DFT results

According to r2SCAN meta-GGA, AgF4Y [Pnma] has a computed direct band gap of 2.89 eV.

According to HSE06 hybrid DFT, BrF4Fr [Immm] has a computed direct band gap of 5.15 eV, a computed Eg^SOC of 5.11 eV and a computed min. direct gap (incl. SOC) of 5.11 eV.

At the HSE06 hybrid DFT level, Ac3AuO6 [P2/m] shows a computed direct band gap of 3.35 eV, a computed Eg^SOC of 3.28 eV and a computed min. direct gap (incl. SOC) of 3.30 eV.

According to HSE06 hybrid DFT, C12H10O2 [P-1] has a computed direct band gap of 4.11 eV and a computed Eg^SOC of 4.09 eV.

According to HSE06 hybrid DFT, cubic perovskite BaO3Pa has a computed direct band gap of 1.46 eV.

At the HSE06 hybrid DFT level, BrGdHN [P63mc] shows a computed direct band gap of 5.18 eV.

According to r2SCAN meta-GGA, NaHg2F5 [Cmcm] has a computed direct band gap of 2.18 eV and a computed Eg^SOC of 1.81 eV.

Experiment gives GeS2 (amorphous, glass) an optical gap of 3.2 eV (approximate). According to HSE06 hybrid DFT, high-temperature GeS2 has a computed direct band gap of 3.47 eV and a computed Eg^SOC of 3.46 eV.

At the HSE06 hybrid DFT level, AuClF2 [Pnna] shows a computed direct band gap of 3.40 eV, a computed Eg^SOC of 3.41 eV and a computed min. direct gap (incl. SOC) of 3.41 eV.

At the HSE06 hybrid DFT level, C10H10N4 [P-1] shows a computed direct band gap of 3.78 eV and a computed Eg^SOC of 3.67 eV.

At the HSE06 hybrid DFT level, CaP3O9 [C2221] shows a computed direct band gap of 0.89 eV.

At the HSE06 hybrid DFT level, TlCuAlF6 [C2] shows a computed direct band gap of 4.07 eV and a computed Eg^SOC of 3.99 eV.

At the HSE06 hybrid DFT level, Ce4O7Se3Si2 [I41/amd] shows a computed direct band gap of 3.18 eV.

According to HSE06 hybrid DFT, C12H20Ge2O2 [P21/c] has a computed direct band gap of 2.71 eV and a computed Eg^SOC of 2.64 eV.

At the HSE06 hybrid DFT level, Rb3S2Te2V [Fmm2] shows a computed direct band gap of 1.75 eV, a computed Eg^SOC of 1.68 eV and a computed min. direct gap (incl. SOC) of 1.68 eV.

At the HSE06 hybrid DFT level, BaBeN4Th2 [Cmcm] shows a computed direct band gap of 2.22 eV, a computed Eg^SOC of 1.51 eV and a computed min. direct gap (incl. SOC) of 1.95 eV.

At the HSE06 hybrid DFT level, RbTlAu2S2 [Amm2] shows a computed direct band gap of 1.89 eV, a computed Eg^SOC of 1.68 eV and a computed min. direct gap (incl. SOC) of 1.70 eV.

At the HSE06 hybrid DFT level, C10H6Cl6N2Zn [P-4b2] shows a computed direct band gap of 4.53 eV and a computed Eg^SOC of 4.33 eV.

At the HSE06 hybrid DFT level, Ge2O11Rb3U2 [P21/c] shows a computed direct band gap of 3.14 eV.

According to HSE06 hybrid DFT, K2NpPbS4 [P2/m] has a computed direct band gap of 1.89 eV.

According to HSE06 hybrid DFT, C16H14OS [Pc] has a computed direct band gap of 4.29 eV and a computed Eg^SOC of 4.27 eV.

At the HSE06 hybrid DFT level, FI2Pu [R3m] shows a computed direct band gap of 2.62 eV.

At the HSE06 hybrid DFT level, Ag2PRbSe4 [I-42m] shows a computed direct band gap of 1.76 eV and a computed Eg^SOC of 1.29 eV.

At the HSE06 hybrid DFT level, C9H10Cl2CuN2 [P-1] shows a computed direct band gap of 3.12 eV.

At the HSE06 hybrid DFT level, Fr3H8Mo [I-42m] shows a computed direct band gap of 2.81 eV.

At the HSE06 hybrid DFT level, Cd4SeTe3 [R3m] shows a computed direct band gap of 1.19 eV, a computed Eg^SOC of 0.90 eV and a computed min. direct gap (incl. SOC) of 0.90 eV.

At the HSE06 hybrid DFT level, Cl6CoNaSc [P-31c] shows a computed direct band gap of 4.43 eV.

According to r²SCAN+U, RbMnF4 [P21/c] has a computed direct band gap of 2.12 eV.

At the r²SCAN+U level, O4PoPu [I41/amd] shows a computed direct band gap of 1.49 eV and a computed Eg^SOC of 1.44 eV.

At the HSE06 hybrid DFT level, CaCu3Ga2O12Ru2 [C2/m] shows a computed direct band gap of 1.23 eV.

According to GW (G0W0 from r²SCAN), perovskite F3KZn [Pm-3m] has a computed direct band gap of 10.24 eV, a quasiparticle weight at the valence band maximum of 0.81, a quasiparticle renormalization factor Z at the CBM of 0.88, a computed Eg^SOC of 8.35 eV and a computed min. direct gap (incl. SOC) of 10.21 eV.

At the r2SCAN meta-GGA level, LiAc2NbO6 [P21/c] shows a computed direct band gap of 4.07 eV and a computed Eg^SOC of 3.98 eV.